First-principles data

Within HSE12, L12 Rh3V (uniaxial strain ∥ [111]: +0.75%) (remark: without LO-TO splitting) is found to have a top optical phonon of 257 cm⁻¹.
CsI2 (space group C2/m) (+2.25% shear strain between [010] and [100]) was studied in PBEsol (remark: without LO-TO splitting), where its top optical phonon equals 159 cm⁻¹.
Al7Ag2 (space group P-31m) was studied in PBEsol (remark: without LO-TO splitting), where its top optical phonon equals 310 cm⁻¹.
Within r2SCAN+D3(BJ), Ti2ZrSe6 (space group R-3) (under biaxial strain of +4.5% in the (0001) plane, other dimensions fixed) (remark: without LO-TO splitting) is found to have a top optical phonon of 252 cm⁻¹.